Simulation summary

amorphous-phase HfO$_2$, θ(F) = 6.7 nm⁻², etch step *HfF4 + HCl(g) → *HfF4-Cl + H (on 1 O) (HCl splitting its H-Cl bond), at a site where one Hf atom starts bonded to O at 1.96, O at 2.03, O at 2.03, F at 2.16, F at 2.18, F at 2.25, F at 2.43 Å, 1.19 nm² cell; HSE06-D3(BJ)//r²SCAN+rVV10 (remark: not checked against measurements; a barrierless path may exist; a higher saddle may lie on the way; one patch of a glass that a learned potential made; one site of one small amorphous model; the saddle covers only a later part of the step; the saddle may be that of another motion; the surface is metastable, as it has a lower form); activation energy referenced to the starting configuration of the path 0.38 eV; E$_{TS}$ − E$_{separated}$ reactants -0.73 eV
clean Cu(111) surface, reaction SiH3(NSi2H6) → SiH2(NSi2H6)* + H*, 0.88 nm² cell; r²SCAN+rVV10 (remark: this method missed its lab check on barriers); E$_{TS}$ − E$_{IS}$, with the adsorbed state as initial state (IS) 0.04 eV; energy of the transition state with respect to the separated reactants -1.29 eV
H-terminated Si(100)-(2×1), one H per surface dimer atom, reaction Si-H* + RuCpEt(CO)2 → Si-Ru(C5H5)(CO)2* + C2H6 (RuCpEt(CO)2 = dicarbonyl(cyclopentadienyl)(ethyl)ruthenium), 1.18 nm² cell; rev-vdW-DF2//r²SCAN+rVV10 (remark: r2SCAN+rVV10 missed its lab check on barriers; a lower path may exist); E$_{TS}$ − E$_{IS}$, with the adsorbed state as initial state (IS) 1.94 eV; energy of the transition state with respect to the separated reactants 1.46 eV
H-terminated Si$_{0.5}$Ge$_{0.5}$(001)-(2×1), pseudomorphically strained to Si (−2.0%), reaction PH3(g) + H* → PH2* + H2(g) (exchange with a surface group; the two bonds swap partners) at a surface Si atom, 2.36 nm² cell; ωB97M-V//r²SCAN+rVV10 with a CCSD(T) cluster correction (remark: not checked against measurements; one random arrangement of the alloy); surface reaction barrier from the adsorbed reactant, E$_{act}$ 2.55 eV; E$_{TS}$ − E(separated reactants) 2.27 eV; barrier for the back reaction of the adsorbed products 2.56 eV; ΔE‡_overall, largest rise from any state to a subsequent one, desorption step included 2.55 eV
methyl-capped low-cristobalite SiO$_2$(101) with 2.4 trimethylsiloxyl groups and 2.4 OH per nm², etch step (*O)Si(CH3)3 + HCl(g) + H2O(g) → (*O)SiCl(CH3)2 + CH4(g) + H2O(g) (HCl replacing CH3, with H2O as the proton's relay), 1.63 nm² cell; RPBE//r²SCAN+rVV10 (remark: r2SCAN+rVV10 missed its lab check on barriers; a higher saddle may lie on the way); forward activation barrier starting from the adsorbed reactant 2.54 eV; E$_{TS}$ − E$_{separated}$ reactants 2.02 eV; E$_{TS}$ − E$_{products}$(ads) 2.88 eV
adsorbate-free GaAs(001)-β2(2×4), reaction H2S(g) → SH* + H* (dissociative adsorption) at the two atoms of one dimer (bare As and bare As), the dimer is a top one, 2.55 nm² cell; rev-vdW-DF2//r²SCAN+rVV10 (remark: r2SCAN+rVV10 missed its lab check on barriers; the saddle may be that of another motion); activation barrier relative to an intermediate 1.37 eV; E$_{TS}$ − E(separated reactants) 0.53 eV; reverse barrier height with respect to an intermediate 0.93 eV
otherwise hydrogen-covered (000$\bar{1}$) face of 4H-SiC with bilayer steps, reaction C3H8(g) → CH(CH3)2* + H* (dissociative adsorption) at two neighbouring atoms of a step's edge (bare Si and bare Si), 2.62 nm² cell; RPBE//r²SCAN+rVV10 (remark: r2SCAN+rVV10 missed its lab check on barriers; a spin crossing wasn't calculated; a structure isn't fully relaxed; its electronic state is in doubt); surface reaction barrier from the adsorbed reactant, E$_{act}$ 1.30 eV; E$_{TS}$ − E(separated reactants) 1.47 eV; max(E$_j$ − E$_i$) over all states i and later states j of the reaction path 1.47 eV
β-Si$_3$N$_4$(0001) with NH$_2$ and NH coverages of 6.0 and 6.0 nm⁻², etch step (*N)2(*NH)SiF + HF(g) → (*N)2SiF2···*NH2 (HF adding across the Si-N back bond (to *NH); biaxially strained by -2%), 1.44 nm² cell; r²SCAN+rVV10 (remark: this method missed its lab check on barriers; a lower path may exist); E(TS) − E(adsorbed reactants) 1.18 eV; energy of the transition state with respect to the infinitely separated reactants 0.66 eV; reverse barrier 0.53 eV
0.25 ML O(hcp)/Ru(0001) in the (2×2) phase, reaction RuCp2 → Ru(C5H5)* + C5H5* (RuCp2 = bis(cyclopentadienyl)ruthenium), 1.01 nm² cell; optB88-vdW//r²SCAN+rVV10 (remark: r2SCAN+rVV10 missed its lab check on barriers; the saddle covers only part of the step); E$_{TS}$ − E$_{IS}$, with the adsorbed state as initial state (IS) 0.93 eV; energy of the transition state with respect to the separated reactants -0.04 eV
Ge(111) surface with each topmost Ge atom bonded to one H atom, etch step (*Ge)3GeF + HF(g) + H2O(g) → (*Ge)2GeF2 + *GeH + H2O(g) (HF breaking the Ge-Ge back bond, with H2O as the proton's relay), 1.25 nm² cell; HSE06-D3(BJ)//r²SCAN+rVV10 (remark: r2SCAN+rVV10 missed its lab check on barriers); E(TS) − E(adsorbed reactants) 2.55 eV; energy of the transition state with respect to the infinitely separated reactants 1.65 eV; transition-state energy relative to the adsorbed products 1.48 eV
OH-terminated α-Al$_2$O$_3$(0001) with a bridging-OH coverage of 15.3 per nm², reaction O-H* + Si(nPr)Cl3 → O-Si(nPr)Cl2* + HCl (first ligand exchange), 1.37 nm² cell; HSE06-D3(BJ)//r²SCAN+rVV10 (remark: r2SCAN+rVV10 missed its lab check on barriers); surface reaction barrier from the adsorbed reactant, E$_{act}$ 1.12 eV; E$_{TS}$ − E(separated reactants) 0.28 eV; reverse barrier height with respect to an intermediate 1.27 eV; ΔE‡_overall, largest rise from any state to a subsequent one, desorption step included 1.12 eV
amorphous Ta2O5 with 4.7 OH per nm², carrying the product of O-H* + Ru(tmm)(CO)3 → O-Ru(CO)3(tmm·H)*, reaction Ru(CO)3(tmm·H)* + H2 → RuH(CO)3(tmm·H)* + H* (with that H on an atom that held the fragment, and then RuC7H8O3 leaves to the gas), 1.27 nm² cell; HSE06-D3(BJ)//r²SCAN+rVV10 (remark: not checked against measurements; one patch of a glass that a learned potential made; the slab has a lower form); E$_{TS}$ − E$_{IS}$, with the adsorbed state as initial state (IS) 1.07 eV; energy of the transition state with respect to the separated reactants 0.75 eV; ΔE$_r$ for forming the adsorbed products from the non-interacting reactants -1.05 eV; E(separated products) − E(separated reactants) 0.22 eV; E$_{des}$ of the gaseous product 1.27 eV
bare Mo(110), reaction Mo(NtBu)2(NMe2)2 → Mo(NtBu)(NMe2)2* + NtBu* (Mo(NtBu)2(NMe2)2 = bis(tert-butylimido)bis(dimethylamido)molybdenum), 1.54 nm² cell; rev-vdW-DF2//r²SCAN+rVV10 (remark: r2SCAN+rVV10 missed its lab check on barriers); E$_{TS}$ − E$_{IS}$, with the adsorbed state as initial state (IS) 0.46 eV; energy of the transition state with respect to the separated reactants -4.20 eV
W(110) with 3.5×10¹⁴ cm⁻² Cl adsorbed on the terrace, etch step *WCl + *Cl → WCl2(g) (the W is an adatom, and takes Cl from the terrace), 1.13 nm² cell; r²SCAN+rVV10 (remark: not checked against measurements); ΔE‡ 0.74 eV; E$_{TS}$ − E$_{products}$(ads) 0.73 eV
pristine TiN(100), reaction SiMe3(NEt2) → C7H18NSi* + H* (by C-H scission, with the H going to the surface's N; SiMe3(NEt2) = (diethylamino)trimethylsilane), 1.16 nm² cell; RPBE//r²SCAN+rVV10 (remark: r2SCAN+rVV10 missed its lab check on barriers); E$_{TS}$ − E$_{IS}$, with the adsorbed state as initial state (IS) 1.53 eV; energy of the transition state with respect to the separated reactants 2.41 eV
a-Si:H with 10 at.% H (H$_{12}$Si$_{108}$ model), reaction Si-H + H2O → Si-OH + H2 of one molecule with one Si-H bond, at one 1.5 Å bond picked as typical, with the attacked Si bonded to 2 H and 2 Si, and the leaving H to 1 Si; rev-vdW-DF2 on r²SCAN+rVV10 geometries (remark: barely checked against measurements; a learned potential made the glass; probably about 0.2 eV too low, to judge by coupled cluster on molecules); barrier height from the molecule's lowest-energy configuration adjacent to the bond 1.24 eV
AlN(0001), with NH2 on three in four of the top Al atoms and NH3 on the rest, reaction Ru(cymene)(chd) → Ru(cymene)* + chd (Ru(cymene)(chd) = (1,3-cyclohexadiene)(p-cymene)ruthenium), 1.00 nm² cell; r²SCAN+rVV10 (remark: this method missed its lab check on barriers; a lower path may exist; crowded by its periodic images; from a constrained structure, not a true saddle; the polar slab has an unscreened field); E$_{TS}$ − E$_{IS}$, with the adsorbed state as initial state (IS) 2.99 eV